* amorphous InGaZnO$_4$ with a low mass density of 4.75 g cm⁻³, O atom (bonded to 3 In at 2.12 to 2.19 Å), defect-free, quenched sample 1: LAK on r2SCAN geometries (remark: such values missed their lab check; a learned potential made the glass) ¹⁷O quadrupole coupling C_Q (eQV_zz/h) 4.61 MHz